SiGe7 (P-4m2), -2% uniaxial strain along [110] / HSE06 hybrid DFT / lowest optical phonon frequency at Γ (imaginary shown as negative) 74.63 cm^-1
Y2Cu3Si (#166) / r2SCAN meta-GGA / electronic density of states near the Fermi level (within about 0.2 eV) 0.506 states/eV per atom / intraband plasma frequency ω_p (isotropic average) 4.011 eV / ħω_p,ab 3.636 eV / c-axis Drude plasma frequency 4.673 eV / (ρλ)_avg over directions 14.98 10⁻¹⁶ Ω m² / basal-plane resistivity scaling figure of merit (ρ_0λ) 16.92 10⁻¹⁶ Ω m²
KBiF4 (P4/mmm) / DD-PBE0 / theoretical band gap E_g 6.60 eV
In5Al2P4As3 (#160), (0001) plane strained biaxially by +2.4% / HSE06 hybrid DFT / average volume per atom 26.1 Å³ per atom
Sc6O (#162), uniaxial [0001] strain of -3% / DFT (PBEsol) (remark: without LO-TO splitting) / highest optical phonon frequency at Γ 386 cm^-1
ScIrCoAl (#216) / HSE06 hybrid DFT / formation energy per atom -0.82 eV/atom
CaMg2H6 (#123), (110) plane strained biaxially by +2.4%, remaining dimensions unchanged / DFT (PBEsol) / total (electronic + ionic) dielectric constant 15.2
Cu4Si (#65) / HSE06 hybrid DFT / electronic density of states near the Fermi level (within about 0.2 eV) 0.272 states/eV per atom